Computed values

At the r²SCAN level, Gd2Co2B3C [P1] (at 3 GPa) shows a net magnetic moment μ of 1.84 Bohr magnetons per atom. According to r²SCAN, MoCo$_{4}$Al$_{5}$ [P4/mmm] (biaxially strained by +1.2% in the (001) plane) has an a-axis lattice constant of 2.854 Å, a cell parameter along the c axis of 14.95 Å, a mass per unit volume of 6.367 g/cm^3, an average distance from each atom to its closest neighbor of 2.479 Å, a shortest center-to-vertex distance in the Co coordination polyhedron of 2.435 Å and a longest Co–neighbour distance in the first coordination sphere of 2.464 Å.